FeCuP<sub>2</sub>O<sub>7</sub> [P1] by PBEsol+U (remark: signs depend on the cell's orientation) -> piezo coefficient d34 -2.7 pC/N, piezo coefficient d36 0.2 pC/N
Ga<sub>2</sub>BaSiSe<sub>6</sub> [P1] by r2SCAN+rVV10 and r2SCAN (remark: signs depend on the cell's orientation) -> piezo coefficient d11 -0.9 pC/N, piezo coefficient d12 1.2 pC/N, piezo coefficient d13 2.1 pC/N, piezo coefficient d14 0.3 pC/N, piezo coefficient d15 -29.5 pC/N, piezo coefficient d16 4.5 pC/N
WV<sub>2</sub>O<sub>8</sub> [Cm] by r2SCAN (remark: signs depend on the cell's orientation) -> piezo coefficient d11 0.8 pC/N, piezo coefficient d12 -0.6 pC/N, piezo coefficient d13 -1.3 pC/N, piezo coefficient d15 -5.3 pC/N, piezo coefficient d24 -62.7 pC/N, piezo coefficient d26 -0.2 pC/N
InYSe<sub>3</sub> [P3m1] by r2SCAN+rVV10 and r2SCAN (remark: signs depend on the cell's orientation) -> piezo coefficient d15 -2.5 pC/N, piezo coefficient d22 1.1 pC/N, piezo coefficient d31 1.4 pC/N, piezo coefficient d33 -18.0 pC/N
CrFeMgO<sub>4</sub> [P4<sub>1</sub>22] by r2SCAN+U and HSE06 (remark: signs depend on the cell's orientation) -> piezo coefficient d14 -0.3 pC/N
AlAgTeSe [Cc] by r2SCAN+rVV10 and r2SCAN (remark: signs depend on the cell's orientation) -> piezo coefficient d11 -1.7 pC/N, piezo coefficient d12 1.0 pC/N, piezo coefficient d13 1.5 pC/N, piezo coefficient d15 -9.7 pC/N, piezo coefficient d24 9.2 pC/N, piezo coefficient d26 2.4 pC/N
Mo<sub>3</sub>Zn<sub>2</sub>O<sub>8</sub> [P6<sub>3</sub>mc] by r2SCAN+U (remark: signs depend on the cell's orientation) -> piezo coefficient d15 2.2 pC/N, piezo coefficient d31 0.4 pC/N, piezo coefficient d33 0.1 pC/N
CsDySiS4 [P212121] by r2SCAN+rVV10 and r2SCAN (remark: signs depend on the cell's orientation) -> piezo coefficient d14 0.1 pC/N, piezo coefficient d25 2.8 pC/N, piezo coefficient d36 -2.1 pC/N